When YO in R-3m, #166 is calculated with r²SCAN+rVV10, the volume is 17.9 Å³/atom.

When Zr20Sb12N3Te in C2/m, #12 (spin-paired calculation) is calculated with r²SCAN, the volume is 20.7 Å³/atom.

We ran HSE06 on Ga11Bi12BO48 in Cmmm, #65 and found that its volume is 11.5 Å³/atom.

We ran r²SCAN on Ni6ZrHf in P-6m2, #187 and found that its volume is 12.7 Å³/atom.

When HfCu3O4 in C2/m, #12 is calculated with r²SCAN, the volume is 13.0 Å³/atom.

When Zn3Cu2Ni2Ge in Pn-3m, #224 is calculated with r²SCAN+rVV10, the volume is 12.0 Å³/atom.

We ran r²SCAN+rVV10 on InHF2 in Pnma, #62 and found that its volume is 14.4 Å³/atom.

When BaK2Ge4B14N14 in P3, #143 is calculated with r²SCAN, the volume is 15.7 Å³/atom.